Simulation summary

We ran G0W0@ωB97X-D3(BJ)//ωB97X-D3(BJ) on gaseous WCp(CO)2(NO) (name: dicarbonyl(cyclopentadienyl)(nitrosyl)tungsten) (remark: not checked against measurements) and found that its binding energy of occupied level 7 (counted from the highest, with levels of like energy grouped) is 14.4 eV, its binding energy of occupied level 8 (counted from the highest, with levels of like energy grouped) is 14.5 eV, its binding energy of occupied level 9 (counted from the highest, with levels of like energy grouped) is 14.9 eV, its binding energy of occupied level 10 (counted from the highest, with levels of like energy grouped) is 15.2 eV, its binding energy of occupied level 11 (counted from the highest, with levels of like energy grouped) is 15.4 eV and its binding energy of occupied level 12 (counted from the highest, with levels of like energy grouped) is 16.2 eV.

When gaseous SiH3(tBu) (name: (tert-butyl)silane) is calculated with G0W0@ωB97X-D3(BJ)//ωB97X-D3(BJ), the binding energy of occupied level 7 (counted from the highest, with levels of like energy grouped) is 15.3 eV, the binding energy of occupied level 8 (counted from the highest, with levels of like energy grouped) is 17.3 eV and the binding energy of occupied level 9 (counted from the highest, with levels of like energy grouped) is 19.0 eV.

When gaseous CoH2 (name: cobalt dihydride) is calculated with G0W0@ωB97X-D3(BJ)//ωB97X-D3(BJ) (remark: not checked against measurements), the binding energy of occupied level 7 (counted from the highest, with levels of like energy grouped) is 15.3 eV.

We ran G0W0@ωB97X-D3(BJ)//ωB97X-D3(BJ) on gaseous Pb(OH) (name: hydroxolead) (remark: not checked against measurements) and found that its binding energy of occupied level 7 (counted from the highest, with levels of like energy grouped) is 16.3 eV, its binding energy of occupied level 8 (counted from the highest, with levels of like energy grouped) is 16.7 eV and its binding energy of occupied level 9 (counted from the highest, with levels of like energy grouped) is 29.1 eV.

We ran G0W0@ωB97X-D3(BJ)//ωB97X-D3(BJ) on gaseous Ti(NMe2) (name: (dimethylamido)titanium) (remark: not checked against measurements; a ground state's spin is unsure) and found that its binding energy of occupied level 7 (counted from the highest, with levels of like energy grouped) is 13.5 eV, its binding energy of occupied level 8 (counted from the highest, with levels of like energy grouped) is 14.7 eV, its binding energy of occupied level 9 (counted from the highest, with levels of like energy grouped) is 15.2 eV, its binding energy of occupied level 10 (counted from the highest, with levels of like energy grouped) is 15.4 eV, its binding energy of occupied level 11 (counted from the highest, with levels of like energy grouped) is 19.5 eV and its binding energy of occupied level 12 (counted from the highest, with levels of like energy grouped) is 22.5 eV.